Calculations on GaAu5Mg4 (space group No. 123) with r2SCAN yield an energy of formation of -0.50 eV/atom.

With r2SCAN, we obtain for PdRuLa4 (space group No. 15) an energy of formation of -0.41 eV/atom.

Calculations on BaMgZnGa (space group R3m) with r2SCAN yield an energy of formation of -0.25 eV/atom.

Calculations on ScTm2Tl3S6 (space group No. 12) with r2SCAN yield an energy of formation of -1.68 eV/atom.